Computed values

1. gaseous Sn(acac), name: (acetylacetonato)tin: binary-encounter-Bethe (BEB) theory on G0W0 levels//ωB97X-D3(BJ) (remark: not checked against measurements) total EI cross section (8 eV) 0.789 Å², total EI cross section (10 eV) 1.55 Å², total EI cross section (12 eV) 2.69 Å², total EI cross section (15 eV) 4.65 Å², total EI cross section (20 eV) 8.83 Å², total EI cross section (30 eV) 14.7 Å²
2. gaseous TeMe(OSiMe3), name: methyl(trimethylsiloxo)tellurium: binary-encounter-Bethe (BEB) theory on Hartree-Fock orbitals with an ωB97M-V threshold (remark: not checked against measurements) total EI cross section (8 eV) 0.0509 Å², total EI cross section (10 eV) 0.753 Å², total EI cross section (12 eV) 1.59 Å², total EI cross section (15 eV) 3.44 Å², total EI cross section (20 eV) 8.17 Å², total EI cross section (30 eV) 14.8 Å²
3. gaseous SnH2Ph, name: dihydrido(phenyl)tin: binary-encounter-Bethe (BEB) theory on G0W0 levels//ωB97X-D3(BJ) (remark: not checked against measurements) total EI cross section (8 eV) 0.0435 Å², total EI cross section (10 eV) 0.615 Å², total EI cross section (12 eV) 1.86 Å², total EI cross section (15 eV) 4.41 Å², total EI cross section (20 eV) 8.83 Å², total EI cross section (30 eV) 14.7 Å²
4. gaseous Co(CO)2(NO)(SMe2), name: dicarbonyl(dimethyl sulfide)(nitrosyl)cobalt: binary-encounter-Bethe (BEB) theory on Hartree-Fock orbitals with an ωB97M-V threshold (remark: not checked against measurements; its ionization threshold is unsure; Hartree-Fock's electronic state differs from DFT's, so it's rougher; spin-contaminated) total EI cross section (8 eV) 0.0699 Å², total EI cross section (10 eV) 0.414 Å², total EI cross section (12 eV) 0.982 Å², total EI cross section (15 eV) 2.06 Å², total EI cross section (20 eV) 4.90 Å², total EI cross section (30 eV) 10.6 Å²
5. gaseous Ru(CO)(NH3), name: ammine(carbonyl)ruthenium: binary-encounter-Bethe (BEB) theory on Hartree-Fock orbitals with an ωB97M-V threshold (remark: not checked against measurements) total EI cross section (8 eV) 0.320 Å²
6. gaseous TiCl(NMe2)2, name: chlorobis(dimethylamido)titanium: binary-encounter-Bethe (BEB) theory on Hartree-Fock orbitals with an ωB97M-V threshold (remark: not checked against measurements) total EI cross section (8 eV) 0.0967 Å², total EI cross section (10 eV) 0.362 Å²
7. gaseous HfCl(OMe)2, name: chlorodimethoxohafnium: binary-encounter-Bethe (BEB) theory on G0W0 levels//ωB97X-D3(BJ) (remark: not checked against measurements) total EI cross section (8 eV) 0.261 Å², total EI cross section (10 eV) 0.656 Å², total EI cross section (12 eV) 1.33 Å², total EI cross section (15 eV) 3.47 Å², total EI cross section (20 eV) 7.34 Å², total EI cross section (30 eV) 12.7 Å²
8. gaseous Ir(acac)(C4H6), name: (acetylacetonato)(butadiene)iridium: binary-encounter-Bethe (BEB) theory on G0W0 levels//ωB97X-D3(BJ) (remark: not checked against measurements) total EI cross section (8 eV) 0.227 Å², total EI cross section (10 eV) 1.69 Å², total EI cross section (12 eV) 3.63 Å², total EI cross section (15 eV) 7.35 Å², total EI cross section (20 eV) 14.7 Å², total EI cross section (30 eV) 25.2 Å²
9. gaseous ZrCl(OH), name: chloro(hydroxo)zirconium: binary-encounter-Bethe (BEB) theory on G0W0 levels//ωB97X-D3(BJ) (remark: not checked against measurements; a ground state's spin is unsure) total EI cross section (8 eV) 0.293 Å², total EI cross section (10 eV) 0.962 Å², total EI cross section (12 eV) 1.64 Å², total EI cross section (15 eV) 3.48 Å², total EI cross section (20 eV) 6.00 Å², total EI cross section (30 eV) 8.95 Å²
10. gaseous Ru(CO)3, name: tricarbonylruthenium: binary-encounter-Bethe (BEB) theory on G0W0 levels//ωB97X-D3(BJ) (remark: not checked against measurements) total EI cross section (8 eV) 0.0238 Å², total EI cross section (10 eV) 0.654 Å², total EI cross section (12 eV) 1.61 Å², total EI cross section (15 eV) 2.88 Å², total EI cross section (20 eV) 5.77 Å², total EI cross section (30 eV) 10.3 Å²
11. gaseous Ir(hfac)(C2H4)2, name: bis(ethylene)(hexafluoroacetylacetonato)iridium: binary-encounter-Bethe (BEB) theory on G0W0 levels//ωB97X-D3(BJ) (remark: not checked against measurements) total EI cross section (8 eV) 0.0200 Å², total EI cross section (10 eV) 0.708 Å², total EI cross section (12 eV) 2.12 Å², total EI cross section (15 eV) 4.94 Å², total EI cross section (20 eV) 11.3 Å², total EI cross section (30 eV) 22.2 Å²
12. gaseous W(C2Me2)(CO)4, name: (2-butyne)tetracarbonyltungsten: binary-encounter-Bethe (BEB) theory on G0W0 levels//ωB97X-D3(BJ) (remark: not checked against measurements) total EI cross section (8 eV) 0.130 Å², total EI cross section (10 eV) 1.06 Å², total EI cross section (12 eV) 2.48 Å², total EI cross section (15 eV) 4.57 Å², total EI cross section (20 eV) 10.4 Å², total EI cross section (30 eV) 19.2 Å²